Computed values

Q: What does r2SCAN+rVV10//rev-vdW-DF2 give for the reaction Pt(cyclo[CCHCHCHCH])* → Pt* + cyclo[CCHCHCHCH]* on Si-terminated PtSi(011) (axes b < a < c) (remark: this method puts whole depositions too far uphill)?
A: The reaction energy at infinite separation of the adsorbed species is 0.65 eV.

Q: What does transition-state theory on RPBE//r2SCAN+rVV10 give for the reaction O-Ti(NMe2)3* + H2O → O-Ti(NMe2)2(OH)* + HNMe2 (co-reactant's ligand exchange; following O-H* + Ti(NMe2)4 → O-Ti(NMe2)3* + HNMe2; the grafted Ti is bonded to one O of the surface) on hydroxylated anatase TiO₂(001), OH_t density = 4.7 nm⁻² (t = terminal) (in-plane supercell area 1.28 nm²) (remark: r2SCAN+rVV10 missed its lab check on barriers; a barrierless path may exist; a higher saddle may lie on the way; a lower path may exist)?
A: The lg(r/s⁻¹) per free surface site, gas → TS, 1 Torr, 100 °C is -9.4, the lg(r/s⁻¹) per free surface site, gas → TS, 1 Torr, 200 °C is -7.0, the lg(r/s⁻¹) per free surface site, gas → TS, 1 Torr, 300 °C is -5.4, the lg(r/s⁻¹) per free surface site, gas → TS, 1 Torr, 400 °C is -4.2, the lg(k/s⁻¹), adsorbed state → TS, at 100 °C is -1.7 and the lg(k/s⁻¹), adsorbed state → TS, at 200 °C is 1.4.